Calculated properties

Calculations on CaAgSi in Imm2 with DFT-r2SCAN yield an optical absorption per unit volume of a small spherical particle in water between 400 and 700 nm of 9.9 μm²/μm³ and an optical absorption per unit volume of a small spherical particle in water between 700 and 1350 nm of 5.3 μm²/μm³. Calculations on the Ta-Ni-Ru-Pt compound TaNiRuPt in Pmmm with DFT-r2SCAN yield an optical absorption per unit volume of a small spherical particle in water between 400 and 700 nm of 7.5 μm²/μm³ and an optical absorption per unit volume of a small spherical particle in water between 700 and 1350 nm of 2.5 μm²/μm³. With DFT-r2SCAN, we obtain for Ca$_2$RuRhSi$_2$ (calcium ruthenium rhodium silicide) in P-4m2 an optical absorption per unit volume of a small spherical particle in water between 400 and 700 nm of 21 μm²/μm³ and an optical absorption per unit volume of a small spherical particle in water between 700 and 1350 nm of 5.4 μm²/μm³. With DFT-r2SCAN, we obtain for ScPdAg2 in Pmmn an optical absorption per unit volume of a small spherical particle in water between 400 and 700 nm of 15 μm²/μm³ and an optical absorption per unit volume of a small spherical particle in water between 700 and 1350 nm of 8.3 μm²/μm³. Calculations on Ir$_3$Te$_2$Se$_4$ in C2/m with DFT-r2SCAN yield an optical absorption per unit volume of a small spherical particle in water between 400 and 700 nm of 8.1 μm²/μm³ and an optical absorption per unit volume of a small spherical particle in water between 700 and 1350 nm of 3.4 μm²/μm³. With DFT-r2SCAN, we obtain for the Cu-Pd-In compound Cu$_2$PdIn in F-43m an optical absorption per unit volume of a small spherical particle in water between 400 and 700 nm of 40 μm²/μm³ and an optical absorption per unit volume of a small spherical particle in water between 700 and 1350 nm of 0.78 μm²/μm³. Calculations on the Zr-Ir-Ga compound ZrIr$_6$Ga$_5$ in Cmmm with DFT-r2SCAN yield an optical absorption per unit volume of a small spherical particle in water between 400 and 700 nm of 12 μm²/μm³ and an optical absorption per unit volume of a small spherical particle in water between 700 and 1350 nm of 5.6 μm²/μm³. With r²SCAN+rVV10, we obtain for the Sr-Ni-Bi compound SrNiBi$_3$ in Pmn2$_1$ an optical absorption per unit volume of a small spherical particle in water between 400 and 700 nm of 16 μm²/μm³ and an optical absorption per unit volume of a small spherical particle in water between 700 and 1350 nm of 5.2 μm²/μm³. Calculations on Hf4Ir2Cu3 in P-3m1 with DFT-r2SCAN yield an optical absorption per unit volume of a small spherical particle in water between 400 and 700 nm of 18 μm²/μm³ and an optical absorption per unit volume of a small spherical particle in water between 700 and 1350 nm of 4.7 μm²/μm³. Calculations on the Mg-In-Ga compound Mg$_8$InGa$_2$ in P-1 with DFT-r2SCAN yield an optical absorption per unit volume of a small spherical particle in water between 400 and 700 nm of 5.3 μm²/μm³ and an optical absorption per unit volume of a small spherical particle in water between 700 and 1350 nm of 1.6 μm²/μm³. With DFT-r2SCAN, we obtain for the Sr-Zr-Cu-Al compound SrZrCu$_4$Al$_2$ in P-6m2 an optical absorption per unit volume of a small spherical particle in water between 400 and 700 nm of 18 μm²/μm³ and an optical absorption per unit volume of a small spherical particle in water between 700 and 1350 nm of 7.1 μm²/μm³. With DFT-r2SCAN, we obtain for the La-Ni-Zn compound La$_3$NiZn$_3$ in Imm2 an optical absorption per unit volume of a small spherical particle in water between 400 and 700 nm of 21 μm²/μm³ and an optical absorption per unit volume of a small spherical particle in water between 700 and 1350 nm of 4.8 μm²/μm³. Calculations on LaMn2Al2C in P4/mmm with DFT-r2SCAN yield an optical absorption per unit volume of a small spherical particle in water between 400 and 700 nm of 16 μm²/μm³ and an optical absorption per unit volume of a small spherical particle in water between 700 and 1350 nm of 5.1 μm²/μm³. Calculations on Cs2Pd2ThTe4 in C2/m with r²SCAN+rVV10 yield an optical absorption per unit volume of a small spherical particle in water between 400 and 700 nm of 11 μm²/μm³ and an optical absorption per unit volume of a small spherical particle in water between 700 and 1350 nm of 5.2 μm²/μm³. Calculations on the Pt-Ag compound PtAg$_5$ in Cmmm with DFT-r2SCAN yield an optical absorption per unit volume of a small spherical particle in water between 400 and 700 nm of 28 μm²/μm³ and an optical absorption per unit volume of a small spherical particle in water between 700 and 1350 nm of 3.2 μm²/μm³. With r²SCAN+rVV10, we obtain for ScLa$_2$Te$_2$S$_2$ in I4/mmm an optical absorption per unit volume of a small spherical particle in water between 400 and 700 nm of 5.4 μm²/μm³ and an optical absorption per unit volume of a small spherical particle in water between 700 and 1350 nm of 6.9 μm²/μm³.